Task: estimate the r2SCAN+rVV10 result for the reaction Si-C + HBr → Si-Br + H-C of one molecule with one Si-C bond in hydrogenated amorphous silicon carbonitride (a-SiCN:H, 39 at.% H, Si36N22C28H54 cell) (bare network before the molecule enters, at one typical 1.89 Å bond between the target Si center with 3 N and 1 C ligands and a leaving C connected to 2 H and 2 Si at 107, 110 and 115 degrees to that bond) (remark: the glass is a bond-switching model).
Answer: Bader charge of the attacked Si 3.00 e and Bader charge of the leaving C -1.45 e

Q: What does r2SCAN+rVV10 give for the reaction Si-O + H2S → Si-SH + H-O of one molecule with one Si-O bond in organosilicate glass (SiCOH) with CH3/Si = 2/3 (Si27C18O45H54 model) (product state for one 1.63 Å Si–O bond chosen for a low-energy transition state, attacked Si bonded to 4 O, leaving O bonded to 2 Si with a bond angle of 126°) (remark: the glass is a bond-switching model)?
A: The Bader charge of the attacked Si is 3.13 e, the Bader charge of the leaving O is -1.46 e, the Bader charge of the molecule's S is -0.69 e and the Bader charge of the transferred H is 0.64 e.